Computed values

formula, symmetry, system, theory, remark, result
N2SiZn, P3m1, +0.75% equibiaxial strain in (0001), PBE, -, unit-cell edge length a 3.096 Å; c-axis lattice parameter 5.255 Å; density 4.626 g/cm3; average distance from each atom to its closest neighbor 1.797 Å; shortest Zn nearest-neighbour distance 1.963 Å; longest Zn bond length in the first coordination shell 2.128 Å
W2MoReS8, P3m1, -, PBE+D3(BJ), -, unit-cell edge length a 3.148 Å; c-axis lattice parameter 24.05 Å; density 7.291 g/cm3; average distance from each atom to its closest neighbor 2.402 Å; shortest W nearest-neighbour distance 2.407 Å; longest W bond length in the first coordination shell 2.408 Å
ordered Sn0.625Ge0.375O, Cm, at 0.5 GPa, rev-vdW-DF2, doubtful: the cell's symmetry or starting geometry may have kept it from a lower structure, unit-cell edge length a 4.893 Å; lattice constant b 4.638 Å; c-axis lattice parameter 23.10 Å; density 5.953 g/cm3; average distance from each atom to its closest neighbor 2.038 Å; shortest O nearest-neighbour distance 1.943 Å
Mo2NbReS8, P3m1, -1.5% equibiaxial strain in (0001), rev-vdW-DF2, -, unit-cell edge length a 3.172 Å; c-axis lattice parameter 24.25 Å; density 5.714 g/cm3; average distance from each atom to its closest neighbor 2.415 Å; shortest Re nearest-neighbour distance 2.392 Å; longest Re bond length in the first coordination shell 2.404 Å